First-principles data

compound, symmetry, functional, result
RaNb5O8, P4/m, r2SCAN, interband ε2 (0.5 eV) 8.4; interband ε2 (0.75 eV) 3.9; interband ε2 (1 eV) 3.6; interband ε2 (1.25 eV) 4.1; interband ε2 (1.5 eV) 4.3; interband ε2 (2 eV) 13
Ce3GaBr3, Pm-3m, r2SCAN+rVV10, interband ε2 (3 eV) 3.7; interband ε2 (5 eV) 4.2
ScZr5Ir6, C2/m, r2SCAN, interband ε2 (3 eV) 14; interband ε2 (5 eV) 13
Ta2Al4C5, R-3m, r2SCAN, interband ε2 (0.5 eV) 28; interband ε2 (0.75 eV) 14; interband ε2 (1 eV) 8.2; interband ε2 (1.25 eV) 3.9; interband ε2 (1.5 eV) 2.9; interband ε2 (2 eV) 5.1
Nb6RhPt5, Immm, r2SCAN, interband ε2 (0.5 eV) 24; interband ε2 (0.75 eV) 21; interband ε2 (1 eV) 25; interband ε2 (1.25 eV) 32; interband ε2 (1.5 eV) 40; interband ε2 (2 eV) 34
ThCu2Ge2, I4/mmm, r2SCAN, interband ε2 (0.5 eV) 28; interband ε2 (0.75 eV) 27; interband ε2 (1 eV) 30; interband ε2 (1.25 eV) 28; interband ε2 (1.5 eV) 23; interband ε2 (2 eV) 20
Sc6Ni5Pt, Cmmm, r2SCAN, interband ε2 (0.5 eV) 16; interband ε2 (0.75 eV) 17; interband ε2 (1 eV) 14; interband ε2 (1.25 eV) 8.0; interband ε2 (1.5 eV) 7.3; interband ε2 (2 eV) 6.4
Mo2Rh5Pt2, C2/m, r2SCAN, interband ε2 (0.5 eV) 180; interband ε2 (0.75 eV) 120; interband ε2 (1 eV) 96; interband ε2 (1.25 eV) 76; interband ε2 (1.5 eV) 60; interband ε2 (2 eV) 45
In8Bi, I4/mmm, r2SCAN, interband ε2 (0.5 eV) 260; interband ε2 (0.75 eV) 127; interband ε2 (1 eV) 61; interband ε2 (1.25 eV) 39; interband ε2 (1.5 eV) 27; interband ε2 (2 eV) 17
Sr3Al2TiO9, P-3m1, r2SCAN, interband ε2 (3 eV) 0.24; interband ε2 (5 eV) 2.7
ScTi3Sn2N2, P3m1, r2SCAN, interband ε2 (3 eV) 12; interband ε2 (5 eV) 9.9
Sr2RhZn3Sn4, P-4m2, r2SCAN, interband ε2 (3 eV) 11; interband ε2 (5 eV) 6.7